| formula | system | method | remark | result |
|---|---|---|---|---|
| F-terminated Si0.5Ge0.5(100)-(2×1) with one F per dimer atom | etch step (*GeF)(*Si)2SiF + F2(g) → (*Si)2SiF2 + *GeF2 (F2 breaking the Si-Ge dimer bond), at the Si that starts bonded to F at 1.59, Si at 2.35, Si at 2.35 and Ge at 2.47 Å, whose 2.47 Å bond breaks, 1.22 nm² cell | r2SCAN+rVV10 | one random arrangement of the alloy | zero-point energy correction to the reaction energy relative to the separated reactants 0.07 eV |
| β-Si3N4(0001) (NH2: 6.0/nm², NH: 6.0/nm²) | reaction N-GaEt2* + NH3 + NH3 → N-GaEt(NH2)* + C2H6 + NH3 (co-reactant's ligand exchange; following N-H* + GaEt3 → N-GaEt2* + C2H6; the grafted Ga is bonded to one N and one NH2 of the surface), 1.50 nm² cell | r2SCAN+rVV10 | other bonds change too | zero-point contribution to the reaction energy, with reactants and products each at infinite separation 0.06 eV |
| amorphous-phase InGaZnO4 | reaction Zn-O + HCl → Zn-Cl + H-O of one molecule with one Zn-O bond, at one 1.98 Å bond picked as typical, with the attacked Zn bonded to 4 O, and the leaving O to 3 Zn and 1 In at angles of 86°, 109° and 114° to the bond | r2SCAN+rVV10 | a learned potential made the glass; other bonds change too; the molecule falls apart with no barrier; the attacked bond doesn't fully break; includes a lasting rearrangement of the glass | change in zero-point energy on reaction (from the free molecule and the empty glass) 0.17 eV |
| amorphous-phase La2Si2O7 | reaction Si-O + HF → Si-F + H-O of one molecule with one Si-O bond, at one 1.61 Å bond picked as typical, with the attacked Si bonded to 4 O, and the leaving O to 1 Si and 3 La at angles of 94°, 96° and 145° to the bond | r2SCAN+rVV10 | a learned potential made the glass; other bonds change too; the attacked bond doesn't fully break | change in zero-point energy on reaction (from the free molecule and the empty glass) 0.12 eV |